With r2SCAN+SOC, we obtain for Y replacing Hf (site 3 of 3) in Hf5TiC6 (#123) (1 in every 20 substituted) an electronic density of states near the Fermi level (within about 0.4 eV) of 0.135 states/eV per atom.